Calculated properties

α-nitrogen (N) / r2SCAN+rVV10 / average on-site force constant of N: 804 N/m
Sb2ScZr3 [#107] / r²SCAN / average on-site force constant of Sc: 95 N/m / average on-site force constant of Zr: 137 N/m / average on-site force constant of Sb: 150 N/m
double perovskite CaIrO6Sr2 / r²SCAN / average on-site force constant of Sr: 97 N/m / average on-site force constant of Ca: 173 N/m / average on-site force constant of Ir: 742 N/m / average on-site force constant of O: 184 N/m
BiI6InK2 [#146] / r2SCAN+rVV10 / average on-site force constant of K: 21 N/m / average on-site force constant of Bi: 89 N/m / average on-site force constant of In: 27 N/m / average on-site force constant of I: 32 N/m
NaBa2AgO4 [P4/mmm] / r²SCAN / average on-site force constant of Na: 69 N/m / average on-site force constant of Ag: 364 N/m / average on-site force constant of Ba: 96 N/m / average on-site force constant of O: 126 N/m
ilmenite-type MnO3Ti / r2SCAN+U / average on-site force constant of Mn: 134 N/m / average on-site force constant of Ti: 367 N/m / average on-site force constant of O: 196 N/m
CuMgScSe3 [#63] / r²SCAN / average on-site force constant of Cu: 74 N/m / average on-site force constant of Mg: 31 N/m / average on-site force constant of Sc: 99 N/m / average on-site force constant of Se: 100 N/m
NiSb3Zr5 [#193] / r²SCAN / average on-site force constant of Zr: 144 N/m / average on-site force constant of Ni: 77 N/m / average on-site force constant of Sb: 150 N/m
O4Y2 [#12] / r²SCAN / average on-site force constant of Y: 246 N/m / average on-site force constant of O: 193 N/m
AgO6PtSr2 [#14] / r²SCAN / average on-site force constant of Ag: 161 N/m / average on-site force constant of Sr: 108 N/m / average on-site force constant of Pt: 574 N/m / average on-site force constant of O: 138 N/m
K4CdAs2 [R-3m] / r2SCAN+rVV10 / average on-site force constant of K: 25 N/m / average on-site force constant of Cd: 104 N/m / average on-site force constant of As: 77 N/m
AgCu2F8Si [#2] / r²SCAN / average on-site force constant of Ag: 47 N/m / average on-site force constant of Cu: 131 N/m / average on-site force constant of Si: 582 N/m / average on-site force constant of F: 154 N/m
CuP3Si2 [#44] / r²SCAN / average on-site force constant of Cu: 117 N/m / average on-site force constant of Si: 235 N/m / average on-site force constant of P: 217 N/m
ordered ZrSe0.5S1.5 [#31] / r2SCAN+rVV10 / average on-site force constant of Zr: 167 N/m / average on-site force constant of Se: 118 N/m / average on-site force constant of S: 125 N/m
AsBFH4NO4 [#9] / r2SCAN+rVV10 / average on-site force constant of N: 1048 N/m / average on-site force constant of H: 262 N/m / average on-site force constant of B: 512 N/m / average on-site force constant of As: 813 N/m / average on-site force constant of O: 337 N/m / average on-site force constant of F: 216 N/m
half-Heusler GeNiTi / r²SCAN / average on-site force constant of Ti: 187 N/m / average on-site force constant of Ni: 190 N/m / average on-site force constant of Ge: 178 N/m
CaBi2Se4 [R-3m] / r2SCAN+rVV10 / average on-site force constant of Ca: 78 N/m / average on-site force constant of Bi: 92 N/m / average on-site force constant of Se: 77 N/m
BaBi2O6 [Fddd] / r²SCAN / average on-site force constant of Ba: 78 N/m / average on-site force constant of Bi: 447 N/m / average on-site force constant of O: 167 N/m
YbNiSi2 [Cmcm] / r²SCAN / average on-site force constant of Yb: 109 N/m / average on-site force constant of Ni: 178 N/m / average on-site force constant of Si: 152 N/m
PtRuSb2Zr2 [#122] / r²SCAN / average on-site force constant of Zr: 190 N/m / average on-site force constant of Ru: 209 N/m / average on-site force constant of Pt: 172 N/m / average on-site force constant of Sb: 175 N/m
Ba5(BO3)3F [Pnma] / r²SCAN / average on-site force constant of Ba: 109 N/m / average on-site force constant of B: 601 N/m / average on-site force constant of O: 269 N/m / average on-site force constant of F: 47 N/m
O12P3Sb2 [#148] / r²SCAN / average on-site force constant of Sb: 470 N/m / average on-site force constant of P: 978 N/m / average on-site force constant of O: 341 N/m
AgSn3Zr5 [#193] / r²SCAN / average on-site force constant of Zr: 129 N/m / average on-site force constant of Ag: 65 N/m / average on-site force constant of Sn: 136 N/m
benitoite-type CaKO9P3 / r²SCAN / average on-site force constant of K: 35 N/m / average on-site force constant of Ca: 147 N/m / average on-site force constant of P: 1039 N/m / average on-site force constant of O: 383 N/m